Cd2Zn2Se3S [Fmm2]
functional: DFT (PBE)
average distance from Se to its 4 nearest neighbors: 2.582 Å

In5GaP6 [P3m1], neutral In interstitial, 36-atom cell
functional: r2SCAN meta-GGA
remark: doubtful
total magnetization of the cell: 0.100 μ_B
largest atomic spin magnetic moment: 0.010 μ_B

beta-indium monoselenide, two-dimensional crystal, N = 2 layers
functional: DFT-LDA
ionization energy: 5.88 eV

Cu1 F4 In1(1 0 0) slab [C2/m], 3.4 Å thick film
functional: DFT (PBEsol)
remark: doubtful
vacuum work function: 5.79 eV

PtPdGeSi [Pmn21], (100) surface, 3.6 Å film
functional: DFT (PBE)
vacuum work function: 4.78 eV

indium(III) sulfide (In₂S₃) [R-3c], cadmium-on-indium substitution, Cd doping level: 25%
functional: DFT-LDA
a-axis lattice constant: 6.517 Å
c: 17.53 Å
mean dopant–neighbour distance over the 6 closest atoms: 2.631 Å
ΔV/V (per-atom volumes): 0.083 %

Hf2 S6 Zr1 [R-3], two-dimensional crystal, N = 2 layers
functional: LAK
calculated Eg: 1.65 eV

B2 Co1 Ni1(0 1 0) slab [Pmc2₁], 11.7 Å thick film
functional: DFT-LDA
vacuum work function: 5.25 eV

Ta1 Ti2 W3(11-20) slab [P3m1], 4.5 Å thick film
functional: r2SCAN meta-GGA
average nearest-neighbor distance ⟨dNN⟩: 2.564 Å
distance between the top and bottom atomic planes of the slab: 2.246 Å
shortest interatomic distance: 2.510 Å

body-centered cubic tantalum metal, substitutional niobium, on 1 of 32 sublattice sites
functional: rVV10
DOS near EF (about ±0.4 eV): 1.241 states/eV per atom

Bi5 Si3 [Pm-3m]
functional: DFT (PBE)
remark: doubtful: it includes the strain energy of another functional's geometry
enthalpy of mixing ΔH_mix with respect to pure Pm-3m silicon and Pm-3m bismuth: 268.5 meV/atom

In5AlAs6 [P1], Zn substituting for In (site 2 of 5), 1 in 10
functional: r2SCAN meta-GGA
a-axis lattice constant: 4.219 Å
lattice constant b: 7.336 Å
c: 11.25 Å
mean dopant–neighbour distance over the 4 closest atoms: 2.466 Å
ΔV/V (per-atom volumes): -2.129 %